Computed values

DFT (r2SCAN) run on body-centered cubic molybdenum, Mo-vacancy-assisted migration of Mo-site W, path: the lowest for long-range travel (remark: a rival form or path lies close; the same calculation in PBEsol missed its lab check) finished: migration volume ΔVm = ∂Em/∂P = 0.1 Å3, rate of change of the diffusion barrier with equibiaxial tensile strain in the (110) plane, lowest value over orientations = -44 meV/%, strain derivative of the migration barrier for biaxial strain in the (110) plane (tensile positive), maximum over orientations = 40 meV/%, strain sensitivity of the diffusion (migration) barrier, ∂Em/∂ε, uniaxial stress along [100], tension positive = -1 meV/%
DFT (PBEsol) run on wurtzite aluminum nitride, Al-vacancy-assisted migration of Al-site Ge, path: the lowest for long-range travel within one plane, charge -2 (remark: a rival form or path lies close; not checked against measurements) finished: migration volume ΔVm = ∂Em/∂P = -1.7 Å3, biaxial strain sensitivity of the activation energy for migration, (001) plane, tension positive = 91 meV/%, minimum strain derivative of the migration barrier over orientations, uniaxial stress along [100] (tensile strain positive) = -22 meV/%, max. dE_m/dε over orientations (uniaxial stress ∥ [100], tensile ε > 0) = 139 meV/%
DFT (r2SCAN) run on zincite (zinc oxide), Zn-vacancy-assisted migration of Zn-site Li, path: the lowest for long-range travel within one plane, charge -3 (remark: the pair may not be bound; a rival form or path lies close; a loosely converged saddle; not checked against measurements) finished: migration volume ΔVm = ∂Em/∂P = -4.3 Å3, biaxial strain sensitivity of the activation energy for migration, (001) plane, tension positive = 63 meV/%, minimum strain derivative of the migration barrier over orientations, uniaxial stress along [100] (tensile strain positive) = -19 meV/%, max. dE_m/dε over orientations (uniaxial stress ∥ [100], tensile ε > 0) = 69 meV/%
DFT (PBEsol) run on 4H-silicon carbide, Si-vacancy-assisted migration of Si-site Bi, path: the lowest for long-range travel within one plane, charge -2 (remark: a rival form or path lies close; not checked against measurements) finished: migration volume ΔVm = ∂Em/∂P = 8.4 Å3
DFT (r2SCAN) run on wurtzite gallium nitride in P6_3mc, no. 186, interstitial B (B_i) diffusion, path: the lowest for long-range travel within one plane, charge +3 (remark: a rival form or path lies close; not checked against measurements) finished: migration volume ΔVm = ∂Em/∂P = 1.2 Å3, biaxial strain sensitivity of the activation energy for migration, (001) plane, tension positive = -60 meV/%, minimum strain derivative of the migration barrier over orientations, uniaxial stress along [100] (tensile strain positive) = -61 meV/%, max. dE_m/dε over orientations (uniaxial stress ∥ [100], tensile ε > 0) = 29 meV/%
DFT (PBEsol) run on C54 TiSi2 in Fddd, Ru migration by the vacancy mechanism, path: the lowest for long-range travel along one line, on Ti's site, paired with a vacancy of Ti (remark: a rival form or path lies close; not checked against measurements) finished: migration volume ΔVm = ∂Em/∂P = 8.6 Å3, biaxial strain sensitivity of the activation energy for migration, (001) plane, tension positive = -127 meV/%, strain sensitivity of the diffusion (migration) barrier, ∂Em/∂ε, uniaxial stress along [100], tension positive = -61 meV/%
DFT (PBEsol) run on hexagonal lanthana in P-3m1, no. 164, La-vacancy-assisted migration of La-site In, path: the lowest for long-range travel within one plane, charge -3 (remark: a rival form or path lies close; not checked against measurements) finished: migration volume ΔVm = ∂Em/∂P = 2.4 Å3, biaxial strain sensitivity of the activation energy for migration, (001) plane, tension positive = 124 meV/%, minimum strain derivative of the migration barrier over orientations, uniaxial stress along [100] (tensile strain positive) = -20 meV/%, max. dE_m/dε over orientations (uniaxial stress ∥ [100], tensile ε > 0) = 94 meV/%
DFT (PBEsol) run on cubic boron nitride, B-vacancy-assisted migration of B-site Al, path: the lowest for long-range travel, charge -3 (remark: a rival form or path lies close; not checked against measurements) finished: migration volume ΔVm = ∂Em/∂P = 0.3 Å3, rate of change of the diffusion barrier with equibiaxial tensile strain in the (001) plane, lowest value over orientations = -112 meV/%, strain derivative of the migration barrier for biaxial strain in the (001) plane (tensile positive), maximum over orientations = 178 meV/%, minimum strain derivative of the migration barrier over orientations, uniaxial stress along [110] (tensile strain positive) = -86 meV/%, max. dE_m/dε over orientations (uniaxial stress ∥ [110], tensile ε > 0) = 102 meV/%
DD-r²SCAN run on diamond cubic silicon in Fd-3m, no. 227, Si-vacancy-assisted migration of Si-site As, path: the lowest for long-range travel, charge 0 (remark: a rival form or path lies close; the same calculation in r2SCAN missed its lab check) finished: migration volume ΔVm = ∂Em/∂P = -10.3 Å3, rate of change of the diffusion barrier with equibiaxial tensile strain in the (001) plane, lowest value over orientations = 52 meV/%, strain derivative of the migration barrier for biaxial strain in the (001) plane (tensile positive), maximum over orientations = 106 meV/%, minimum strain derivative of the migration barrier over orientations, uniaxial stress along [110] (tensile strain positive) = -64 meV/%, max. dE_m/dε over orientations (uniaxial stress ∥ [110], tensile ε > 0) = 115 meV/%
DFT (PBEsol) run on hafnia (HfO2) in Pca2_1, no. 29, interstitial Si (Si_i) diffusion, path: the lowest for long-range travel along one line, charge +4 (remark: a rival form or path lies close; not checked against measurements) finished: migration volume ΔVm = ∂Em/∂P = -2.0 Å3, biaxial strain sensitivity of the activation energy for migration, (001) plane, tension positive = 126 meV/%, strain sensitivity of the diffusion (migration) barrier, ∂Em/∂ε, uniaxial stress along [100], tension positive = 60 meV/%
hybrid DFT (HSE06) run on CuAu-I ordered In0.5Ga0.5As in P-4m2, no. 115, interstitial Hf (Hf_i) diffusion, an ordered alloy, path: the lowest for long-range travel within one plane, charge +2 (remark: a rival form or path lies close; not checked against measurements) finished: migration volume ΔVm = ∂Em/∂P = -8.0 Å3, biaxial strain sensitivity of the activation energy for migration, (001) plane, tension positive = 56 meV/%, (∂Em/∂ε)_min over orientations, uniaxial stress along [100] in the tetragonal setting, tension positive = 14 meV/%, (∂Em/∂ε)_max over orientations, uniaxial stress along [100] in the tetragonal setting, tension positive = 41 meV/%
DFT (r2SCAN) run on rhodium metal (Rh) in Fm-3m, no. 225, Rh-vacancy-assisted migration of Rh-site Mg, path: the lowest for long-range travel (remark: the same calculation in PBEsol missed its lab check) finished: migration volume ΔVm = ∂Em/∂P = 2.9 Å3, rate of change of the diffusion barrier with equibiaxial tensile strain in the (111) plane, lowest value over orientations = -90 meV/%, strain derivative of the migration barrier for biaxial strain in the (111) plane (tensile positive), maximum over orientations = -57 meV/%, minimum strain derivative of the migration barrier over orientations, uniaxial stress along [100] (tensile strain positive) = -131 meV/%, max. dE_m/dε over orientations (uniaxial stress ∥ [100], tensile ε > 0) = 53 meV/%
RPBE run on fluorite-type cobalt disilicide, Co-vacancy-assisted migration of Co-site Cu, path: the lowest for long-range travel (remark: a rival form or path lies close; not checked against measurements) finished: migration volume ΔVm = ∂Em/∂P = 4.9 Å3, rate of change of the diffusion barrier with equibiaxial tensile strain in the (001) plane, lowest value over orientations = -68 meV/%, strain derivative of the migration barrier for biaxial strain in the (001) plane (tensile positive), maximum over orientations = -8 meV/%, minimum strain derivative of the migration barrier over orientations, uniaxial stress along [100] (tensile strain positive) = -32 meV/%, max. dE_m/dε over orientations (uniaxial stress ∥ [100], tensile ε > 0) = 5 meV/%
DFT (PBEsol) run on tetragonal germania, interstitial As (As_i) diffusion, path: the lowest for long-range travel along one line, charge +3 (remark: a rival form or path lies close; not checked against measurements) finished: migration volume ΔVm = ∂Em/∂P = 1.4 Å3, biaxial strain sensitivity of the activation energy for migration, (001) plane, tension positive = -209 meV/%, minimum strain derivative of the migration barrier over orientations, uniaxial stress along [100] (tensile strain positive) = -136 meV/%, max. dE_m/dε over orientations (uniaxial stress ∥ [100], tensile ε > 0) = 33 meV/%
DFT (PBEsol) run on cubic gallium phosphide, interstitial Al (Al_i) diffusion, path: the lowest for long-range travel, charge +1 (remark: a rival form or path lies close; not checked against measurements) finished: migration volume ΔVm = ∂Em/∂P = 3.2 Å3, biaxial strain sensitivity of the activation energy for migration, (001) plane, tension positive = -19 meV/%, minimum strain derivative of the migration barrier over orientations, uniaxial stress along [110] (tensile strain positive) = -45 meV/%, max. dE_m/dε over orientations (uniaxial stress ∥ [110], tensile ε > 0) = 27 meV/%
DFT (r2SCAN) run on hcp Ru in P63/mmc, F migration by the interstitial mechanism, path: the lowest for long-range travel along one line (remark: the same calculation in PBEsol missed its lab check) finished: migration volume ΔVm = ∂Em/∂P = -0.1 Å3, biaxial strain sensitivity of the activation energy for migration, (001) plane, tension positive = -271 meV/%, strain sensitivity of the diffusion (migration) barrier, ∂Em/∂ε, uniaxial stress along [100], tension positive = -100 meV/%
DFT (PBEsol) run on fcc gold, Au-vacancy-assisted migration of Au-site Ti, path: the lowest for long-range travel (remark: this method missed its lab check) finished: migration volume ΔVm = ∂Em/∂P = 3.2 Å3, rate of change of the diffusion barrier with equibiaxial tensile strain in the (111) plane, lowest value over orientations = -31 meV/%, strain derivative of the migration barrier for biaxial strain in the (111) plane (tensile positive), maximum over orientations = -12 meV/%, minimum strain derivative of the migration barrier over orientations, uniaxial stress along [100] (tensile strain positive) = -60 meV/%, max. dE_m/dε over orientations (uniaxial stress ∥ [100], tensile ε > 0) = 26 meV/%
RPBE run on hcp cobalt, Co-vacancy-assisted migration of Co-site Ta, path: the lowest for long-range travel (remark: a rival form or path lies close; this method missed its lab check) finished: migration volume ΔVm = ∂Em/∂P = 2.7 Å3, biaxial strain sensitivity of the activation energy for migration, (001) plane, tension positive = -31 meV/%, minimum strain derivative of the migration barrier over orientations, uniaxial stress along [100] (tensile strain positive) = -46 meV/%, max. dE_m/dε over orientations (uniaxial stress ∥ [100], tensile ε > 0) = 49 meV/%
hybrid DFT (HSE06) run on theta-Al2O3 in C2/m, Mg migration by the interstitial mechanism, path: the lowest for long-range travel along one line, charge +2 (remark: a rival form or path lies close; not checked against measurements) finished: migration volume ΔVm = ∂Em/∂P = 1.3 Å3, biaxial strain sensitivity of the activation energy for migration, (001) plane, tension positive = -55 meV/%, strain sensitivity of the diffusion (migration) barrier, ∂Em/∂ε, uniaxial stress along [100], tension positive = 1 meV/%
hybrid DFT (HSE06) run on zinc-blende GaAs in F-43m, Y migration by the vacancy mechanism, path: the lowest for long-range travel, on Ga's site, paired with a vacancy of Ga, charge -3 (remark: the same calculation in r2SCAN missed its lab check) finished: migration volume ΔVm = ∂Em/∂P = 1.7 Å3, rate of change of the diffusion barrier with equibiaxial tensile strain in the (001) plane, lowest value over orientations = -57 meV/%, strain derivative of the migration barrier for biaxial strain in the (001) plane (tensile positive), maximum over orientations = 64 meV/%, minimum strain derivative of the migration barrier over orientations, uniaxial stress along [110] (tensile strain positive) = -37 meV/%, max. dE_m/dε over orientations (uniaxial stress ∥ [110], tensile ε > 0) = 77 meV/%
RPBE run on aluminum (Al) in Fm-3m, no. 225, interstitial N (N_i) diffusion, path: the lowest for long-range travel (remark: the same calculation in PBEsol missed its lab check) finished: migration volume ΔVm = ∂Em/∂P = -0.2 Å3, rate of change of the diffusion barrier with equibiaxial tensile strain in the (111) plane, lowest value over orientations = -11 meV/%, strain derivative of the migration barrier for biaxial strain in the (111) plane (tensile positive), maximum over orientations = 13 meV/%, minimum strain derivative of the migration barrier over orientations, uniaxial stress along [100] (tensile strain positive) = -20 meV/%, max. dE_m/dε over orientations (uniaxial stress ∥ [100], tensile ε > 0) = 41 meV/%
DFT (r2SCAN) run on C in Fd-3m, B migration by the interstitial mechanism, path: the lowest for long-range travel, charge -1 (remark: this method missed its lab check) finished: migration volume ΔVm = ∂Em/∂P = -0.6 Å3, rate of change of the diffusion barrier with equibiaxial tensile strain in the (001) plane, lowest value over orientations = -254 meV/%, strain derivative of the migration barrier for biaxial strain in the (001) plane (tensile positive), maximum over orientations = 236 meV/%, minimum strain derivative of the migration barrier over orientations, uniaxial stress along [110] (tensile strain positive) = -152 meV/%, max. dE_m/dε over orientations (uniaxial stress ∥ [110], tensile ε > 0) = 198 meV/%
RPBE run on fcc iridium in Fm-3m, no. 225, Ir-vacancy-assisted migration of Ir-site Al, path: the lowest for long-range travel (remark: the same calculation in PBEsol missed its lab check) finished: migration volume ΔVm = ∂Em/∂P = 2.5 Å3, rate of change of the diffusion barrier with equibiaxial tensile strain in the (111) plane, lowest value over orientations = -139 meV/%, strain derivative of the migration barrier for biaxial strain in the (111) plane (tensile positive), maximum over orientations = -55 meV/%, minimum strain derivative of the migration barrier over orientations, uniaxial stress along [100] (tensile strain positive) = -132 meV/%, max. dE_m/dε over orientations (uniaxial stress ∥ [100], tensile ε > 0) = 31 meV/%
DFT (PBEsol) run on fcc nickel, interstitial H (H_i) diffusion, path: the lowest for long-range travel (remark: the same calculation in RPBE missed its lab check) finished: migration volume ΔVm = ∂Em/∂P = 1.0 Å3, rate of change of the diffusion barrier with equibiaxial tensile strain in the (111) plane, lowest value over orientations = -59 meV/%, strain derivative of the migration barrier for biaxial strain in the (111) plane (tensile positive), maximum over orientations = -8 meV/%, strain sensitivity of the diffusion (migration) barrier, ∂Em/∂ε, uniaxial stress along [100], tension positive = -4 meV/%
DFT (PBEsol) run on rock salt magnesium oxide, interstitial Ga (Ga_i) diffusion, path: the lowest for long-range travel, charge +3 (remark: a rival form or path lies close; not checked against measurements) finished: migration volume ΔVm = ∂Em/∂P = 0.7 Å3, rate of change of the diffusion barrier with equibiaxial tensile strain in the (001) plane, lowest value over orientations = -304 meV/%, strain derivative of the migration barrier for biaxial strain in the (001) plane (tensile positive), maximum over orientations = 138 meV/%, minimum strain derivative of the migration barrier over orientations, uniaxial stress along [110] (tensile strain positive) = -152 meV/%, max. dE_m/dε over orientations (uniaxial stress ∥ [110], tensile ε > 0) = 65 meV/%
DFT (PBEsol) run on bixbyite In2O3 in Ia-3, Na migration by the interstitial mechanism, path: the lowest for long-range travel, charge +1 (remark: a rival form or path lies close; not checked against measurements) finished: migration volume ΔVm = ∂Em/∂P = 5.5 Å3, rate of change of the diffusion barrier with equibiaxial tensile strain in the (001) plane, lowest value over orientations = -86 meV/%, strain derivative of the migration barrier for biaxial strain in the (001) plane (tensile positive), maximum over orientations = -12 meV/%, minimum strain derivative of the migration barrier over orientations, uniaxial stress along [110] (tensile strain positive) = -86 meV/%, max. dE_m/dε over orientations (uniaxial stress ∥ [110], tensile ε > 0) = 42 meV/%
DFT (PBEsol) run on hexagonal close-packed titanium, Ti-vacancy-assisted migration of Ti-site Cu, path: the lowest for long-range travel within one plane (remark: a rival form or path lies close; this method missed its lab check) finished: migration volume ΔVm = ∂Em/∂P = 2.3 Å3, biaxial strain sensitivity of the activation energy for migration, (001) plane, tension positive = -60 meV/%, minimum strain derivative of the migration barrier over orientations, uniaxial stress along [100] (tensile strain positive) = -44 meV/%, max. dE_m/dε over orientations (uniaxial stress ∥ [100], tensile ε > 0) = 36 meV/%
hybrid DFT (HSE06) run on monoclinic zirconium dioxide, interstitial Ag (Ag_i) diffusion, path: the lowest for long-range travel, charge +1 (remark: a rival form or path lies close; not checked against measurements) finished: migration volume ΔVm = ∂Em/∂P = 5.8 Å3, biaxial strain sensitivity of the activation energy for migration, (001) plane, tension positive = -114 meV/%, strain sensitivity of the diffusion (migration) barrier, ∂Em/∂ε, uniaxial stress along [100], tension positive = -28 meV/%
DFT (PBEsol) run on Cu in Fm-3m, Cr migration by the vacancy mechanism, path: the lowest for long-range travel, on Cu's site, paired with a vacancy of Cu (remark: a rival form or path lies close; this method missed its lab check) finished: migration volume ΔVm = ∂Em/∂P = 1.6 Å3, rate of change of the diffusion barrier with equibiaxial tensile strain in the (111) plane, lowest value over orientations = -23 meV/%, strain derivative of the migration barrier for biaxial strain in the (111) plane (tensile positive), maximum over orientations = -19 meV/%, minimum strain derivative of the migration barrier over orientations, uniaxial stress along [100] (tensile strain positive) = -64 meV/%, max. dE_m/dε over orientations (uniaxial stress ∥ [100], tensile ε > 0) = 35 meV/%
DFT (PBEsol) run on beta-gallium(III) oxide, interstitial Ti (Ti_i) diffusion, path: the lowest for long-range travel along one line, charge +4 (remark: a rival form or path lies close; not checked against measurements) finished: migration volume ΔVm = ∂Em/∂P = 2.0 Å3, biaxial strain sensitivity of the activation energy for migration, (001) plane, tension positive = -205 meV/%, strain sensitivity of the diffusion (migration) barrier, ∂Em/∂ε, uniaxial stress along [100], tension positive = 50 meV/%
DFT (PBEsol) run on ferrite (iron), Fe vacancy migration, path: a nearest-neighbour hop (remark: the same calculation in RPBE missed its lab check) finished: migration volume ΔVm = ∂Em/∂P = -0.1 Å3, rate of change of the diffusion barrier with equibiaxial tensile strain in the (110) plane, lowest value over orientations = -29 meV/%, strain derivative of the migration barrier for biaxial strain in the (110) plane (tensile positive), maximum over orientations = 32 meV/%, strain sensitivity of the diffusion (migration) barrier, ∂Em/∂ε, uniaxial stress along [100], tension positive = 0 meV/%
hybrid DFT (HSE06) run on diamond-cubic germanium, interstitial As (As_i) diffusion, path: the lowest for long-range travel, charge +1 (remark: a rival form or path lies close; the same calculation in r2SCAN missed its lab check) finished: migration volume ΔVm = ∂Em/∂P = -2.8 Å3, rate of change of the diffusion barrier with equibiaxial tensile strain in the (001) plane, lowest value over orientations = -30 meV/%, strain derivative of the migration barrier for biaxial strain in the (001) plane (tensile positive), maximum over orientations = 82 meV/%, minimum strain derivative of the migration barrier over orientations, uniaxial stress along [110] (tensile strain positive) = -62 meV/%, max. dE_m/dε over orientations (uniaxial stress ∥ [110], tensile ε > 0) = 62 meV/%